DFT results

Calculations on monoclinic ordered Ba0.5Sr0.25Ca0.25Se0.75S0.25 (space group C2/m) (50% unlike-species pairs, C2/m ordering) with DFT-PBEsol yield a mean electron mass of 0.39 electron masses. With r²SCAN+rVV10, we obtain for Nb2CoCu (space group I4/mmm) (-1.5% uniaxial strain along [110]) a calculated band gap of 0.00 eV. Calculations on tetragonal Au1 Ba2 O6 Y1 (space group P4/mmm) (67% unlike-species pairs, P4/mmm ordering) with DFT-PBEsol yield a volume of 14.8 Å³ per atom. Calculations on Ca4HgSe5 (space group R-3m) with DFT (r2SCAN) yield a density of 4.856 g/cm³, a mean distance to the nearest neighbour of 2.950 Å, a lattice constant a of 4.200 Å, a lattice constant c of 50.76 Å and a mean distance from the Hg site to its 6 nearest neighbours of 2.905 Å. With MS-B86bl, we obtain for tetragonal Nb1 Tl1 Zn2 (space group P4/mmm) a density of states within about 0.2 eV of the Fermi level of 0.238 states/eV per atom and a mean Fermi velocity of 6.838 10⁵ m/s. With EAM (force field), we obtain for tetragonal Al2 Cu5 Ti3 (space group P4/mmm) an elastic constant C44 of 62.93 GPa and a Poisson's ratio (Hill average) of 0.337. Calculations on C5H8Te3 (space group C2/c) with HSE06+D3 yield a calculated band gap of 1.62 eV. With HISS, we obtain for cubic Cd1 Ge1 Mg1 (space group F-43m) (uniaxial ε_[111] = +2.25%, ε⊥ = 0) (remark: doubtful: the result may have an error that comes from the set-up or the analysis) an energy relative to the unstrained cell of 4.831 meV/atom and a uniaxial stress, positive in tension of 2.940 GPa.